Formula & Space group & System & Functional & Remark & Result \\
\hline
BaCa₅Ga₂O₂ & I4/mmm & - & SevenNet-l3i5 (machine-learned potential) & - & bulk modulus 44 GPa \\
Co₄CuAgAl₂ & Cmmm & - & PET-OMat-S (machine-learned potential) & - & lowest optical phonon at the zone centre (negative if imaginary) -25.19 cm⁻¹ \\
HfTiTa₂Ge₂ & P4mm & - & LDA & - & density of states within about 0.4 eV of the Fermi level 0.512 states/eV per atom \\
Ca2PI & R3m & - & RPA@r²SCAN & - & formation energy -1.6 eV/atom \\
HfSn3Zr4P2 & Fmmm & - & MACE-MPA-0 (machine-learned potential) & without LO-TO splitting & highest zone-center phonon 462 cm-1 \\
Pd₃Cu & Pmm2 & - & HSE06 & - & formation energy -0.1 eV/atom \\
FrOsF₆ & R-3m & - & r²SCAN+rVV10 & - & formation energy -2.4 eV/atom \\
Ti2CuGe & P4/mmm & -0.5% biaxial strain in the (001) plane & HSE06 & - & density of states within about 0.2 eV of the Fermi level 0.677 states/eV per atom; mean Fermi velocity 3.452 10⁵ m/s; energy relative to the unstrained cell 0.431 meV/atom; mean in-plane stress, positive in tension -0.938 GPa \\
SrBi₂O₆ & P-31m & - & r2SCAN & without LO-TO splitting & highest zone-center phonon 578 cm-1 \\
chalcopyrite CuBSe₂ & - & (100) biaxial strain, ε_∥ = -4.5%, ε_⊥ = 0 & LDA & - & energy relative to the unstrained cell 55.11 meV/atom; mean in-plane stress, positive in tension -13.29 GPa \\
KAlF₂Cl₂ & P4/mmm & - & HSE03 & - & electron effective mass 0.42 m_e \\
Rb2MgThSe4 & P2/m & - & r²SCAN+D3(BJ)+SOC & - & volume 30 Å³/atom \\